orthorhombic NbCoNiPt (Pmmm, #47) by r²SCAN → mean Bader basin volume (Nb) 12.2 Å³, mean Bader basin volume (Co) 11.4 Å³, mean Bader basin volume (Ni) 11.5 Å³, mean Bader basin volume (Pt) 18.1 Å³
rhombohedral copper (Cu) (R3̄m, #166) by r²SCAN → mean Bader basin volume (Cu) 11.4 Å³
monoclinic Fe₃B₇O₁₄ (Cc, #9) by r2SCAN+U → mean Bader basin volume (Fe) 10.8 Å³, mean Bader basin volume (B) 1.2 Å³, mean Bader basin volume (O) 12.7 Å³
tetragonal Hg₂GeSe₄ (I4̄, #82) by r2SCAN+rVV10 → mean Bader basin volume (Hg) 26.0 Å³, mean Bader basin volume (Ge) 15.9 Å³, mean Bader basin volume (Se) 29.2 Å³
monoclinic KCdBe₂F₈ (C2/m, #12) by r²SCAN → mean Bader basin volume (K) 19.6 Å³, mean Bader basin volume (Cd) 13.7 Å³, mean Bader basin volume (Be) 1.3 Å³, mean Bader basin volume (F) 14.1 Å³
rhombohedral Bi₂ZnCoO₆ (R3, #146) by r2SCAN+U → mean Bader basin volume (Bi) 16.6 Å³, mean Bader basin volume (Zn) 8.7 Å³, mean Bader basin volume (Co) 7.2 Å³, mean Bader basin volume (O) 11.6 Å³
MgFe6Ge6 (P6/mmm) by r²SCAN → mean Bader basin volume (Mg) 5.8 Å³, mean Bader basin volume (Fe) 11.7 Å³, mean Bader basin volume (Ge) 17.3 Å³
Mg3Rh2Si3 (Pnma) by r²SCAN → mean Bader basin volume (Mg) 6.2 Å³, mean Bader basin volume (Rh) 26.6 Å³, mean Bader basin volume (Si) 20.4 Å³